Simulation summary

Sr2CoZnO2Se2 (P3m1) (-0.5% uniaxial strain along [11-20]) was studied in PBEsol+DMFT (remark: not the ground state), where its max. long-lived d moment (PM state) equals 2.838 μB and its maximum equal-time d-shell moment equals 2.871 μB.
Within DFT-LDA, CsRbGeBr4 (I4mm, No. 107) is found to have a directionally averaged hole effective mass (harmonic mean) of 0.164 mₑ.
Within r2SCAN meta-GGA, CsK2Rb2F5 (C2/m, No. 12) is found to have an average volume per atom of 21.9 Å³/atom.
Ba8Cu3Au (C2/m, No. 12) was studied in DFT (PBEsol), where its average volume per atom equals 37.6 Å³/atom.
RaPdCl6 (R-3m, No. 166) was studied in DFT (PBEsol), where its frequency of the lowest Γ-point optical mode (negative values denote imaginary frequencies) equals -43.78 1/cm.
Within DFT (PBEsol), CaLaAg2As2 (P-3m1) (remark: without LO-TO splitting) is found to have a highest-frequency Γ mode without LO–TO splitting of 202 1/cm.
Within DFT (PBEsol), AgAlSiO4 (I-4) is found to have a frequency of the lowest Γ-point optical mode (negative values denote imaginary frequencies) of 68.36 1/cm, a ⟨ε∞⟩ of 3.161, a lattice thermal conductivity (κxx + κyy + κzz)/3 at 300 K of 3.182 W/(m K), a 300 K lattice thermal conductivity (LTC) transverse to the c axis of 3.279 W/(m K), a lattice thermal conductivity in the c direction at 300 K of 2.987 W/(m K) and a Tr(κL)/3 at 300 K with zero isotopic mass variance of 3.187 W/(m K).
TaZrCrRu (P4mm, No. 99) was studied in rev-vdW-DF2, where its DOS within ~0.2 eV of EF equals 0.715 states/eV per atom, its mean magnitude of the group velocity on the Fermi surface equals 3.879 10⁵ m/s, its near-EF spin polarization equals -15.95 % and its maximum local spin moment equals 0.660 μB.